DFT results

Compound; Symmetry; System; Functional; Result
Ti₆V₂FePt₃N₃; No. 12; -; DFT-HSE06; net spin moment 0.37 μB/atom
(101̄0) MgCd₂Se₃ surface; No. 164; 6.8 Å film; TASK; ionization energy 4.61 eV
PdIn₆; No. 123; gallium dopant on an indium site (GaIn) (site 1 of 3), 1 in 24; DFT-r2SCAN; "unit-cell parameter a 4.516 Å; lattice parameter c 8.323 Å; average of the 12 shortest interatomic distances from the doping site 3.284 Å; relative change in mean atomic volume -1.139 %"
BaCu₂O₂; No. 141; bromine dopant on an oxygen site (BrO), 1 in 12; MACE-MPA-0 (machine-learned potential); substitution energy E_sub 2.39 eV